| Compound | Symmetry | Theory | Result |
|---|---|---|---|
| CuH | P63mc | r2SCAN+SOC | r2SCAN gap with the coupling 0.71 eV |
| LiNO2·H2O | P21/c, No. 14 | r2SCAN+rVV10 | bulk modulus 24 GPa |